DFT results

Task: estimate the r2SCAN result for LiZn14Pd4AlO20 (P-42m).
Answer: bulk modulus 151 GPa

Q: What does Boltzmann equation in r2SCAN+rVV10 give for ZnBe2Te3 (I-4m2) (temperature: 300)?
A: The mean lattice thermal conductivity in r2SCAN with dispersion forces at 300 K is 21.4 W/(m K), the lattice thermal conductivity in its worst direction at 300 K by the Boltzmann equation in r2SCAN is 15.20 W/(m K), the ratio of the best direction's lattice thermal conductivity to the worst's at 300 K by the Boltzmann equation in r2SCAN is 1.62, the mean width of the phonons, as a share of their frequency, at 300 K by the Boltzmann equation in r2SCAN is 0.52 % and the share of the lattice thermal conductivity that is tunnelling between modes at 300 K by the Boltzmann equation in r2SCAN is 0.31 %.

Q: What does rev-vdW-DF2 give for SiSeS (Pmmn)?
A: The net magnetic moment is 0.00 μB per atom.

Task: estimate the r2SCAN result for Pd2Ni2TiHf3Ge4 (Cmm2).
Answer: net magnetic moment 0.00 μB per atom